DFT results

crystal & system & theory & remark & trap energy ET − EV for the 0/-1 transition, with respect to the Si0.75Ge0.25 valence band [eV] \\
\hline
unsaturated Si bond with three Si back-bonds near the SiO2/Si0.75Ge0.25(001) interface, Si0.75Ge0.25 being strained to Si & 0.8 Å from interface 2 on the Si0.75Ge0.25 side & HISS & one site in one model; the same calculation in HSE06 failed its lab check on Si and SiC & 1.00 \\